Computed values

GeSiSn2 [#25], +1.5% biaxial strain in the (001) plane; PBEsol; mean atomic volume 28.0 Å³ per atom
M'-yttrium tantalate, -0.75% biaxial strain in the (001) plane; PBEsol; m_e* 1.70 mₑ
Mg7Ti [#187], +0.75% biaxial strain in the (0001) plane; EAM (force field); mean atomic volume 21.9 Å³ per atom
Co3NTl [#221], spins ferromagnetic; r2SCAN; density of states N(E) averaged over approximately E_F ± 0.4 eV 0.494 states/eV per atom; spin polarisation of the electronic states near the Fermi level -45.88 %; maximum spin magnetic moment on a single atom 1.167 Bohr magnetons
CTaZr2 [#194]; PET-OMat-S (machine-learned potential); lowest optical phonon frequency at Γ (imaginary shown as negative) 37.72 cm-1
Ca2ZnN2 [I4/mmm]; LDA (VWN); orientationally averaged effective hole mass (harmonic average) 0.766 mₑ
InSbSe2Te [#160]; PET-OMat-S+D3(BJ) (machine-learned potential); mean atomic volume 27.4 Å³ per atom
Al4CoNiPt2 [#107]; PBEsol; calculated E_g 0.00 eV
iron oxyfluoride [#31], -3.6% biaxial strain in the (001) plane, other dimensions held; PBEsol+U; maximum spin magnetic moment on a single atom 4.200 Bohr magnetons [lab value: unstrained FeOF (P42/mnm): ordered moment 4.8 μB (for Fe, 4.2 K)]
BaFe4Sb12 [#204]; PBE (remark: doubtful: it includes the strain energy of another functional's geometry); formation energy per atom -0.07 eV per atom
GaH2ScTe2 [#25]; PBEsol; density of states N(E) averaged over approximately E_F ± 0.2 eV 0.208 states/eV per atom
MoSi6VZr [#3], +1.6% biaxial strain in the (001) plane, other dimensions held; PBEsol; density of states N(E) averaged over approximately E_F ± 0.2 eV 0.383 states/eV per atom; strain-induced change in total energy 9.939 meV atom⁻¹; average of the two in-plane principal stresses (tension taken as positive) 6.841 GPa